DFT results

At the r2SCAN+rVV10 level, polar o-Hf0.5Zr0.5O2 with 3.12% of the cations replaced by Ba and 1.56% of the O sites left vacant as compensation (polar-phase (111) in-plane lattice, ε_∥ = -2%, this phase in its lowest-energy epitaxial orientation, single quasirandom Zr16Hf15BaO63 supercell) (remark: not checked against measurements) shows a relative energy with respect to the ferroelectric Pca2_1 film of 0.0 meV per formula unit.
At the LDA level, polar o-Hf0.5Zr0.5O2 with 6.25% of the cations replaced by Mg and 3.12% of the O sites left vacant as compensation (polar-phase (001) in-plane lattice, ε_∥ = -2%, this phase in its lowest-energy epitaxial orientation, single quasirandom Hf15Zr15Mg2O62 supercell) (remark: not checked against measurements) shows a relative energy with respect to the ferroelectric Pca2_1 film of -24.9 meV per formula unit.